Calculated properties

Formula & Space group & Functional & Formation energy [eV atom⁻¹] \\
\hline
CsCd4As3 & P4/mmm & r2SCAN+rVV10 & -0.36 \\
CaSc2S4 & Pnma & r²SCAN & -2.28 \\
UIrGe2 & Immm & r²SCAN & -0.64 \\
tetragonal spinel MnV2O4 & I4_1/amd & r²SCAN & -2.47 \\